Q: What does DFT (r2SCAN) give for the orthorhombic TiNb3Ga2(100) surface (Cmmm, #65) (10.7 Å film)?
A: The D(E) averaged from about 0.2 eV below to about 0.2 eV above E_F is 0.810 states/eV per atom.

Task: estimate the DFT (PBEsol) result for a slab cut parallel to the (110) plane of IrCo2Al (about 7 Å thick, with Ag for the outermost Al).
Answer: D(E) averaged from about 0.2 eV below to about 0.2 eV above E_F 1.318 states/eV per atom, near-E_F spin polarization -23.71 % and highest spin moment of any atom 1.257 μB

Q: What does hybrid DFT (HSE06) give for the (110) surface of TiV4Pt5 (P4/mmm) (7.6 Å film)?
A: The D(E) averaged from about 0.2 eV below to about 0.2 eV above E_F is 0.822 states/eV per atom.

Q: What does rev-vdW-DF2 give for tetragonal Ti2Nb5Mo (I4/mmm, #139)?
A: The D(E) averaged from about 0.2 eV below to about 0.2 eV above E_F is 1.583 states/eV per atom.

Q: What does EV93 give for the orthorhombic NiCuAl(010) surface (Cmcm, #63) (11.7 Å film) (remark: doubtful)?
A: The D(E) averaged from about 0.2 eV below to about 0.2 eV above E_F is 0.520 states/eV per atom.

Q: What does SCAN+rVV10 give for orthorhombic Mg4La2PtAg (Amm2, #38)?
A: The D(E) averaged from about 0.2 eV below to about 0.2 eV above E_F is 0.539 states/eV per atom.

Q: What does HISS give for the (0001) surface of Pd3In (P63/mmc) (6.8 Å film) (remark: doubtful)?
A: The D(E) averaged from about 0.2 eV below to about 0.2 eV above E_F is 0.229 states/eV per atom.

Task: estimate the optPBE-vdW result for the tetragonal V3PdCu(110) surface (I4mm, #107) (6.4 Å film).
Answer: D(E) averaged from about 0.2 eV below to about 0.2 eV above E_F 1.078 states/eV per atom

Q: What does DFT (PBEsol) give for tetragonal TaCo4Al3 (I4/mmm, #139)?
A: The D(E) averaged from about 0.2 eV below to about 0.2 eV above E_F is 0.390 states/eV per atom, the near-E_F spin polarization is 45.81 %, the arithmetic mean of the Voigt and Reuss shear moduli is 107.8 GPa, the E_Hill is 274.8 GPa, the elastic constant C11 is 360.1 GPa and the elastic constant C12 is 96.39 GPa.

Q: What does DFT (PBEsol) give for the rhombohedral PtPdNi2(11-20) surface (R3m, #160) (6.7 Å film)?
A: The D(E) averaged from about 0.2 eV below to about 0.2 eV above E_F is 1.607 states/eV per atom, the near-E_F spin polarization is -61.30 % and the highest spin moment of any atom is 0.876 μB.

Q: What does DFT (LDA) give for the rhombohedral CaYTeSe(11-20) surface (R3m, #160) (4.2 Å film)?
A: The D(E) averaged from about 0.2 eV below to about 0.2 eV above E_F is 0.923 states/eV per atom.

Q: What does DFT (PBEsol) give for the (110) surface of Pt2Ni3 (I4/mmm) (5.7 Å film)?
A: The D(E) averaged from about 0.2 eV below to about 0.2 eV above E_F is 1.759 states/eV per atom, the near-E_F spin polarization is -49.61 % and the highest spin moment of any atom is 0.776 μB.